First-principles data

Crystal, Case, Method, Remark, Transition level above valence band of 4H-SiC (0/-1) [eV]
near-interfacial C-site Si in the SiO2/4H-SiC(11-20) system, "4H-SiC side of interface 2, depth 2.0 Å, site with 4 Si neighbors", DFT-r2SCAN, one site in one model; one charge is only metastable; the same calculation in HSE06 missed its lab check, 2.77